Simulation summary

1. Mg2GeSe4 (Fd-3m), 4.5 GPa: DFT-PBEsol V/N 21.4 Å³ per atom
2. ordered In0.75Al0.25As (P3m1): DFT (r2SCAN) V/N 27.0 Å³ per atom
3. MgB2SiN4 (I-42m): DFT (LDA) calculated band-gap energy 2.83 eV
4. Cd2SnPbGe2P2As2 (P1), under biaxial strain of -1.6% in the (100) plane: DFT-PBEsol wavenumber of the lowest-lying optical phonon at the Brillouin zone centre (negative if imaginary) 26.88 cm⁻¹
5. TiGaSi (Cmcm): DFT (r2SCAN) V/N 14.9 Å³ per atom
6. TaW4Ru (P-3m1): MACE-MPA-0 (machine-learned potential) C44 109.2 GPa, VRH Poisson's ratio 0.333, polycrystalline longitudinal sound velocity 5.063 km/s, shear sound speed (polycrystalline) 2.535 km/s, Debye temperature Θ_D from the average sound velocity 336.0 K
7. NaKSe (P4/nmm): DD-r²SCANH calculated direct band gap 3.404 eV
8. SrCa2As2P (Amm2): PET-OMAD-S (machine-learned potential) bulk modulus 48 GPa
9. Na2CdSiSe4 (I-42m): DFT-PBEsol Debye temperature Θ_D from the average sound velocity 194.4 K
10. MgPb4Se5 (Immm): DFT (r2SCAN) bulk modulus 52 GPa
11. HfPdAgAl (F-43m), cell parameters taken from HfPdAgIn: hybrid DFT (HSE06) DOS within ~0.2 eV of E_F 0.339 states/eV per atom, avg. Fermi velocity v_F 6.085 10⁵ m/s
12. L10 MnAl, under biaxial strain of -2.4% in the (110) plane: HSE03 total magnetic moment per atom 1.80 μB/atom